{"formula": "Sc2PBi", "sg": "P63/mmc", "xc": "LDA", "D(E) averaged from about 0.4 eV below to about 0.4 eV above E_F [states/eV per atom]": 0.525}
{"formula": "monoclinic BaNiGa₂", "sg": "P2₁/m", "xc": "r²SCAN", "D(E) averaged from about 0.4 eV below to about 0.4 eV above E_F [states/eV per atom]": 0.563}
{"formula": "monoclinic Ti₃V₂C₅", "sg": "C2/m", "xc": "WC", "D(E) averaged from about 0.4 eV below to about 0.4 eV above E_F [states/eV per atom]": 0.344}
{"formula": "tetragonal Sr₂Au", "sg": "I4/mcm", "case": "lithium incorporated on the gold sublattice, 1 of 8 replaced", "xc": "HSE06", "D(E) averaged from about 0.4 eV below to about 0.4 eV above E_F [states/eV per atom]": 0.657}
{"formula": "trigonal Ta₂TiC₃", "sg": "P3̄m1", "case": "silicon incorporated on the carbon sublattice (site 4 of 4), 1 of 24 replaced", "xc": "SCAN+rVV10", "D(E) averaged from about 0.4 eV below to about 0.4 eV above E_F [states/eV per atom]": 0.287}
{"formula": "tetragonal La₂YGaN", "sg": "P4/mmm", "case": "neutral yttrium self-interstitial, 30-atom supercell", "xc": "PBEsol", "D(E) averaged from about 0.4 eV below to about 0.4 eV above E_F [states/eV per atom]": 0.546}
{"formula": "trigonal Sc₃RuGa₃Ge₂", "sg": "P31m", "case": "titanium incorporated on the scandium sublattice, 1 of 9 replaced", "xc": "OFR2", "D(E) averaged from about 0.4 eV below to about 0.4 eV above E_F [states/eV per atom]": 0.303}
{"formula": "tetragonal Ba₅SrMg₄", "sg": "P4/mmm", "xc": "HSE03", "D(E) averaged from about 0.4 eV below to about 0.4 eV above E_F [states/eV per atom]": 0.939}
{"formula": "hexagonal MoSi₂C₃", "sg": "P6₃mc", "case": "phosphorus incorporated on the carbon sublattice (next to 3 Mo and 1 Si), 1 of 24 replaced", "xc": "OFR2", "D(E) averaged from about 0.4 eV below to about 0.4 eV above E_F [states/eV per atom]": 0.318}
{"formula": "monoclinic Zr₂B", "sg": "C2/m", "xc": "rSCAN", "D(E) averaged from about 0.4 eV below to about 0.4 eV above E_F [states/eV per atom]": 0.690}
{"formula": "Ta4AlC3", "sg": "P63/mmc", "xc": "PBEsol+SOC", "D(E) averaged from about 0.4 eV below to about 0.4 eV above E_F [states/eV per atom]": 0.300}
{"formula": "tetragonal Rh₂PtIn", "sg": "P4/mmm", "xc": "LDA (VWN)", "D(E) averaged from about 0.4 eV below to about 0.4 eV above E_F [states/eV per atom]": 0.963}